Calculated properties

copper cobalt sulfide CuCoS₂ [P2₁/m, no. 11]; LDA; mean atomic volume: 15.1 Å^3/atom
magnesium zinc oxide MgZnO₂ [P4̄m2, no. 115], -2% [001] uniaxial strain; PET-MAD-S 1.6 (machine-learned potential); mean atomic volume: 11.8 Å^3/atom
Zn₃CaBa₂O₃S₃ [R3, no. 146], -4.5% biaxial strain parallel to (0001); MACE-MPA-0 (machine-learned potential); elastic strain energy: 30.20 meV/atom; average in-plane stress (tensile positive): -5.476 GPa
niobium platinum sulfide NbPt₃S₈ [P3̄m1, no. 164]; r²SCAN+rVV10; mean atomic volume: 19.6 Å^3/atom
zinc-blende SiGe [F4̄3m, no. 216], applied [001]–[110] shear of +3%; HSE03; calculated band gap: 0.80 eV; vs experiment: Si0.5Ge0.5 (alloy, amorphous): optical gap 1.43 eV (film, hydrogenated a-Si,Ge:H, about 50 at.% Ge, magnetron sputtered, Tauc plot)
Al2TeSe4 [I4/m]; PBEsol; stiffness matrix element C13: 12.22 GPa; stiffness matrix element C33: 89.13 GPa; stiffness matrix element C44: 19.68 GPa; Poisson's ratio ν_H in the Hill approximation: 0.149; polycrystalline longitudinal elastic wave velocity v_l: 3.367 km/s; polycrystalline transverse sound velocity: 2.163 km/s
Ga2Al3As5 [R3m]; PBEsol; minimum optical phonon frequency ω_min at the Γ point (imaginary modes negative): 46.57 cm-1
Mo2TiS3Se3 [R3]; PBEsol; DOS near E_F (about ±0.2 eV): 0.463 states/eV per atom
Ga₂In₃N₄As [R3m, no. 160], +0.75% [0001] uniaxial strain; PBEsol; mean atomic volume: 16.0 Å^3/atom
SnGe₂Sb₂Te₆ [R3m, no. 160], under an applied pressure of 6 GPa; LDA; DOS near E_F (about ±0.4 eV): 0.294 states/eV per atom
PtSn₂S₃Se₃ [P3m1, no. 156]; PET-OMat-S+D3(BJ) (machine-learned potential); stiffness matrix element C44: 14.70 GPa; Poisson's ratio ν_H in the Hill approximation: 0.268
B33 NiTi [Cmcm], -0.5% biaxial strain in the (001) plane; r2SCAN; longest Ni–neighbour distance in the first coordination sphere: 2.883 angstrom; out-of-plane strain normal to (001): 0.572 %